Calculated properties

## amorphous Ga-Zn oxide (Ga:Zn = 5:1), Ga atom (bonded to 4 O; 3.88 Å from the defect) at an O vacancy (charge 0; the missing O was bonded to 3 Ga; nearest metals Ga at 1.6 Å, Ga at 1.6 Å, Ga at 2.9 Å, Zn at 3.7 Å and Ga at 3.7 Å)
LAK on r²SCAN geometries results
remark: such values missed their lab check; a learned potential made the glass
C_Q(⁷¹Ga): 11.3 MHz

## V2N [P-31m], F migration by the interstitial mechanism, in the slowest direction, along [001]
PBEsol + harmonic transition-state theory on rescaled r²SCAN geometries and vibrations results
remark: not checked against measurements; reaching this path from the most stable site may cost more
log₁₀[D(100 °C)/(m² s⁻¹)]: -33.1
log₁₀[D(400 °C)/(m² s⁻¹)]: -21.1
log₁₀[D(800 °C)/(m² s⁻¹)]: -15.6
apparent activation energy of the diffusion coefficient at 400 °C: 1.98 eV
log10 of the diffusion pre-exponential factor D0 (m²/s) at 400 °C: -6.3

## polar orthorhombic (Pca21) HfO2 with Be on 3.12% of the cation sites and compensating vacancies on 1.56% of the O sites, (111) film at -2% biaxial strain, one quasi-random Hf31BeO63 cell
r²SCAN+rVV10 results
remark: not checked against measurements
one third of the trace of the static dielectric tensor at fixed strain: 19.7
static dielectric constant normal to the film at fixed strain: 21.3
average high-frequency dielectric constant ε∞: 4.68
static dielectric constant along the long a axis at fixed strain: 17.6
b-axis static k value at fixed strain: 21.0
polar-axis (c) static dielectric constant, strain-clamped: 20.5

## rearranged form of fluorinated α-Al2O3(1-102), with terminal F and bridging F, after replacing 2.5 O per nm² by 2 F each, reaction O(surface) + 2 HF(g) → 2 F(surface) + H2O(g), 1.22 nm² cell
RPBE//r²SCAN+rVV10 results
remark: not checked against measurements; a rebuilt layer, which a real surface needn't reach
average reaction energy from zero to this coverage: -1.30 eV
mean reaction energy between 1.6 nm⁻² and this coverage: -1.23 eV

## N(CH3)2 adsorbed on Al/Rh-terminated RhAl(110) precovered with 5.9 P per nm², 1.01 nm² cell
rev-vdW-DF2 results
remark: the surface itself rearranges
nearest surface P distance from adsorbate N: 1.88 Å
nearest surface Al distance from adsorbate N: 2.05 Å
d(C–H) in the adsorbate: 1.10 Å
d(C–N) in the adsorbate: 1.48 Å

## α-cristobalite SiO2(101) with 4.9 single silanols per nm², reaction O-V(NEtMe)3* + H2O → O-V(NEtMe)2(OH)* + HNEtMe (co-reactant's ligand exchange; following O-H* + V(NEtMe)4 → O-V(NEtMe)3* + HNEtMe; the grafted V is bonded to one O of the surface), 1.63 nm² cell
RPBE//r²SCAN+rVV10 results
remark: not checked against measurements
E_ads of the unreacted molecule (negative = bound): -0.22 eV
ΔE_rxn from the separated reactants to the separated products: -0.54 eV
E(separated products, best site found) − E(separated reactants): -0.95 eV
E(adsorbed products) − E(separated reactants), before desorption: -0.01 eV
desorption energy E_des (gaseous product): -0.52 eV

## the reaction SiH2I2* → SiH2I* + I* on Co/Si-terminated CoSi(100) precovered with 20.5 Co per nm², 1.17 nm² cell
optB88-vdW//rev-vdW-DF2 results
remark: the same calculation in rev-vdW-DF2 missed its lab check on clean surfaces' barriers; an adsorbed state may be short-lived; further bonds break past the saddle
transition-state energy relative to the separately adsorbed products: 2.46 eV

## InAl3P4 [P-43m], Ni on Al's site, an ordered alloy
HSE06 results
remark: this method missed its lab check on levels
0–0 transition energy for electron capture starting from charge state 0: 1.81 eV
Franck-Condon shift dFC for capture of an electron by a center of charge 0: 0.21 eV
average phonon energy for electron capture in charge state 0: 38 meV
lower bound on the electron–phonon coupling strength (Huang–Rhys S) for electron capture at defect charge 0: 5.4
classical barrier height Eb for radiationless electron capture at defect charge 0: 3.10 eV
emission maximum assuming radiative electron capture by a center of charge 0: 1.60 eV

## pristine (-111) facet of m-HfO2, surface O atom (bonded to 2 Hf, and to Si of the adsorbate; 0.1 Å above the adsorbate-free surface's top heavy atom) beside intact adsorbed Si2Cl6, areal coverage of 0.76 per square nanometer
r²SCAN+rVV10 results
remark: at best metastable, as a reacted form is lower
shortest O–Hf bond length: 2.16 Å
longest O-Hf bond distance: 2.24 Å
bond length between surface O and adsorbate Si: 1.64 Å

## SiO2 on a 4H-SiC(11-20) substrate, C atom (bonded to 3 Si at 1.78 to 1.79 Å; 2.1 Å from the defect's centre; 3.5 Å into the 4H-SiC from the interface) at a Si vacancy (charge -3; spin moment 1 μB; 5.3 Å into the 4H-SiC from the interface) in a stack
HSE06 ΔSCF results
remark: atoms' shifts narrowly missed their lab check; one small model of the interface; the mean of any spin-split line
ΔEB(C 1s) relative to the same atom in the defect-free system: -3.17 eV

## vacancy on the Si site with added H near the HfSiO4/Si(001) interface, 3.1 Å beneath the top (001) surface of Si in contact with HfSiO4, interface 1
HSE06 results
remark: one site in one model; the defect moves or rebonds away from this site; its rebonding leaves an atom further out short of a bond; its depth differs with its charge; this method missed its lab check
Fermi-contact term A_iso for Si-29, atom of highest spin density, q = +2: -240.2 MHz

## HfZrO4 [Pc], Ta on Hf's site, net spin 0 μB at charge -3 and 1 μB at charge -4
HSE06 results
remark: such energies were too low in their lab check
vertical photoionisation energy for electron release from charge state -4: 1.34 eV

## amorphous Ga-Zn mixed oxide with a molar Ga-to-Zn ratio of 2:1, O atom (bonded to 3 Ga and 1 Zn; 3.21 Å from the defect) at an O vacancy (charge 0; the missing O was bonded to 2 Ga and 1 Zn; nearest metals Zn at 1.3 Å, Ga at 1.6 Å, Ga at 2.8 Å, Ga at 3.2 Å and Ga at 3.5 Å)
r²SCAN results
remark: not checked against measurements; a learned potential made the glass; includes a lasting rearrangement of the glass; with the core hole its sign may differ
initial-state chemical shift of the O 1s binding energy from its mean in the defect-free film: 0.86 eV
initial-state O 1s core-level shift (CLS) from the same atom's binding energy in the pristine structure: -0.34 eV

## gaseous ZrCp2, name: bis(cyclopentadienyl)zirconium
G0W0@ωB97X-D3(BJ)//ωB97X-D3(BJ) results
remark: not checked against measurements
ionization energy of occupied level 1, counted from the highest, degenerate levels grouped: 5.3 eV
ionization energy of occupied level 2, counted from the highest, degenerate levels grouped: 8.3 eV
ionization energy of occupied level 3, counted from the highest, degenerate levels grouped: 8.6 eV
ionization energy of occupied level 4, counted from the highest, degenerate levels grouped: 8.9 eV
ionization energy of occupied level 5, counted from the highest, degenerate levels grouped: 9.1 eV
ionization energy of occupied level 6, counted from the highest, degenerate levels grouped: 12.4 eV

## the reaction SiH3N(CH3)2* → N(CH3)2* + SiH3* on Ni-terminated δ-Ni2Si(100) (axes b < a < c) precovered with 22.9 Ni per nm², 1.05 nm² cell
rev-vdW-DF2 results
remark: this method missed its lab check on clean surfaces' barriers
apparent activation barrier, referenced to the gas-phase reactant: -0.87 eV
coverage-induced shift of the transition-state energy from its clean-surface value, both relative to the gas phase: 0.50 eV

## gallium aluminum antimonide (GaAlSb2) [P-4m2], copper-on-gallium substitution, ordered alloy, at the chemical-potential limit that minimizes the defect formation energy, μ_Cu = -0.11 eV and μ_Ga = -0.41 eV referenced to the elements
r²SCAN+rVV10 with HSE06 band edges results
remark: not checked against measurements
defect formation energy at the valence band maximum (q = -1): 1.90 eV
defect formation energy at the valence band maximum (q = -2): 2.30 eV
defect formation energy at mid-gap: 1.20 eV